Within DFT (r2SCAN), Cs3W2N5 (P-3m1) is found to have an average volume per atom of 28.0 Å3/atom.